DFT results

PbGeSi [No. 164] (+1.2% isotropic strain within the (0001) plane) was studied in GGA-PBEsol, where its density of states within about 0.2 eV of the Fermi level equals 0.513 states/eV per atom and its mean in-plane stress, positive in tension equals 0.762 GPa.
Within r²SCAN+SOC, V$_6$CuTeSe [No. 174] is found to have a density of states within about 0.2 eV of the Fermi level of 0.873 states/eV per atom.
cubic Pt$_3$Al (-1.6% isotropic strain within the (110) plane) was studied in vdW-DF3-opt2, where its density of states within about 0.2 eV of the Fermi level equals 0.666 states/eV per atom, its mean Fermi velocity equals 3.942 10⁵ m/s, its energy relative to the unstrained cell equals 9.862 meV/atom and its mean in-plane stress, positive in tension equals -6.431 GPa.
Within HISS+SOC, YPt$_2$Ge$_2$ [No. 129] (12 GPa) is found to have a density of states within about 0.2 eV of the Fermi level of 0.321 states/eV per atom.
Within DFT-LDA, niobium digermanide [No. 139] is found to have a density of states within about 0.2 eV of the Fermi level of 0.320 states/eV per atom and a mean Fermi velocity of 6.753 10⁵ m/s.
La$_2$MnCo$_3$P$_4$ [No. 115] (in the La$_2$MnIr$_3$P$_4$ lattice) was studied in HSE, where its density of states within about 0.2 eV of the Fermi level equals 0.327 states/eV per atom, its spin polarisation near the Fermi level equals -33.79 % and its largest spin moment on one atom equals 4.220 μB.
Ga3PAs2 [Immm] was studied in r²SCAN+D4, where its density of states within about 0.2 eV of the Fermi level equals 0.488 states/eV per atom.
Within PBEsol+D3(BJ), SrCu$_3$ [No. 166] is found to have a density of states within about 0.2 eV of the Fermi level of 0.393 states/eV per atom and a mean Fermi velocity of 6.351 10⁵ m/s.
AuPdNiGa [No. 47] was studied in HSE12s, where its density of states within about 0.2 eV of the Fermi level equals 0.193 states/eV per atom and its mean Fermi velocity equals 4.317 10⁵ m/s.
Y4IrSe3 [Cmmm] was studied in optB88-vdW, where its density of states within about 0.2 eV of the Fermi level equals 0.680 states/eV per atom.
NpPd2Si2 [I4/mmm] (+3.6% biaxial strain in the (110) plane, other dimensions held) was studied in GGA-PBEsol (remark: not the ground state), where its density of states within about 0.2 eV of the Fermi level equals 1.823 states/eV per atom, its spin polarisation near the Fermi level equals 62.54 %, its largest spin moment on one atom equals 3.527 μB, its energy relative to the unstrained cell equals 41.76 meV/atom and its mean in-plane stress, positive in tension equals 10.37 GPa.
HfTiVS$_6$ [No. 156] (in the HfTiVSe$_6$ lattice) was studied in rev-vdW-DF2, where its density of states within about 0.2 eV of the Fermi level equals 0.313 states/eV per atom, its spin polarisation near the Fermi level equals 84.58 % and its largest spin moment on one atom equals 1.139 μB.
Within r²SCAN, ordered In$_{0.5}$Al$_{0.5}$Te [No. 166] is found to have a density of states within about 0.2 eV of the Fermi level of 0.163 states/eV per atom, a mean Fermi velocity of 7.171 10⁵ m/s, a shear modulus (Hill average) of 18.55 GPa, a Young's modulus (Hill average) of 47.81 GPa, an elastic constant C11 of 73.82 GPa and an elastic constant C12 of 30.81 GPa.
MnPdN2 [I-42d] (-3.6% uniaxial strain along [100], other dimensions held) was studied in WC, where its density of states within about 0.2 eV of the Fermi level equals 0.708 states/eV per atom.
Li$_7$Cu [No. 65] was studied in DFT-LDA, where its density of states within about 0.2 eV of the Fermi level equals 0.394 states/eV per atom.
Within HSE, Fe$_4$CoPd$_3$ [No. 123] (remark: doubtful: it relaxed to a cell whose proportions differ from the given one's by over 8%) is found to have a density of states within about 0.2 eV of the Fermi level of 0.291 states/eV per atom, a spin polarisation near the Fermi level of -32.90 % and a largest spin moment on one atom of 3.536 μB.